Computed values

CsCl-type PdAl, point defect Ga_Pd, doped with 25% gallium / r²SCAN / DOS within ~0.4 eV of EF 0.257 states/eV per atom
2H-niobium(IV) selenide in P63/mmc, hexagonal, point defect Ga_Nb, site fraction 1/8 / PBEsol / DOS within ~0.4 eV of EF 0.519 states/eV per atom
LaScZn4 in F-43m, cubic, point defect Sc_La^{0}, 24-atom supercell / PBEsol / DOS within ~0.4 eV of EF 0.770 states/eV per atom
Sc3S4 in P-1, P substituting for S (4-fold site), 1 in 16 / PBEsol / DOS within ~0.4 eV of EF 0.253 states/eV per atom
TaMoS3Te in P2/m, monoclinic / HSE06 / DOS within ~0.4 eV of EF 0.336 states/eV per atom
PrNi5 in P6/mmm, hexagonal / PBEsol / DOS within ~0.4 eV of EF 2.015 states/eV per atom / spin polarization near EF 69.36 % / highest spin magnetic moment among all atomic sites 1.710 μB
Fe4PdNi7 in P-1, triclinic / PBEsol / DOS within ~0.4 eV of EF 1.014 states/eV per atom / spin polarization near EF -53.99 % / GH 89.62 GPa / modulus of elasticity (Hill average) 235.7 GPa / highest spin magnetic moment among all atomic sites 2.696 μB / ν_VRH 0.315
Ti6CuZn in P4/mmm, tetragonal, point defect N_i^{0}, 32-atom supercell / BEEF-vdW / DOS within ~0.4 eV of EF 1.277 states/eV per atom
MoVPt2Se8 in P2, monoclinic, point defect Va_Pt^{0} (site 1 of 2), 24-atom supercell / BEEF-vdW (remark: doubtful: the average over energy may be far from the value at the Fermi level itself, and can even change the other way) / DOS within ~0.4 eV of EF 0.358 states/eV per atom
Sn5Ge9 in Cm, monoclinic, point defect Ge_Sn^{0} (site 5 of 5), 42-atom supercell / SG4 / DOS within ~0.4 eV of EF 0.084 states/eV per atom
HfRhNi2 in P4/mmm, tetragonal, point defect Pd_Rh, site fraction 1/8 / PBEsol / DOS within ~0.4 eV of EF 0.834 states/eV per atom / net spin magnetisation per cell 0.000 μB / highest spin magnetic moment among all atomic sites 0.000 μB
Sc5Si6 in P2/m / LDA / DOS within ~0.4 eV of EF 0.464 states/eV per atom
Ti3Al2 in C2/m, monoclinic / PBEsol / DOS within ~0.4 eV of EF 0.946 states/eV per atom / spin polarization near EF -0.33 % / highest spin magnetic moment among all atomic sites 0.365 μB
GeSi4C4Sn in Cm, monoclinic / GFN1-xTB (tight binding) / DOS within ~0.4 eV of EF 0.149 states/eV per atom
A15 Mo3Ge, point defect Sb_Mo, site fraction 1/24 / PBEsol / DOS within ~0.4 eV of EF 0.541 states/eV per atom
Zr3Ti4As4 in Immm, orthorhombic, point defect Vac_Zr^{0} (11-fold site), 33-atom supercell / r²SCAN / DOS within ~0.4 eV of EF 0.664 states/eV per atom
MnPdTe in R3m, rhombohedral, point defect Fe_Mn, site fraction 1/8 / r²SCAN / DOS within ~0.4 eV of EF 0.165 states/eV per atom / spin polarization near EF 55.32 % / net spin magnetisation per cell 1.213 μB / highest spin magnetic moment among all atomic sites 4.296 μB
LaGaAl in P63/mmc, hexagonal, point defect Ge_Ga, site fraction 1/8 / r²SCAN / DOS within ~0.4 eV of EF 0.504 states/eV per atom
Ge4P5N3 in R3 / PBEsol+D3(BJ) / DOS within ~0.4 eV of EF 0.213 states/eV per atom
ZrHf2Ta2Co in I-4m2, tetragonal / PBEsol / DOS within ~0.4 eV of EF 1.055 states/eV per atom / excess enthalpy over a mechanical mixture of P4/mmm ZrHf4Co and P4/mmm ZrTa4Co 24.70 meV atom⁻¹
LaRuSi2 in P21/m, Au substituting for Ru, 1 in 8 / HSE06 / DOS within ~0.4 eV of EF 0.280 states/eV per atom
Y3Ni8Ag in Cm, monoclinic, point defect Vac_Ni^{0} (site 3 of 4), 36-atom supercell / HSE06 / DOS within ~0.4 eV of EF 0.500 states/eV per atom
yttrium hexaboride (YB6) in Pm-3m, cubic / optB88-vdW / DOS within ~0.4 eV of EF 0.126 states/eV per atom
Mg6Pt5Au in P2/m, monoclinic, point defect Sn_Mg (next to 2 Au, 4 Mg and 6 Pt), site fraction 1/12 / r2SCAN+SOC / DOS within ~0.4 eV of EF 0.261 states/eV per atom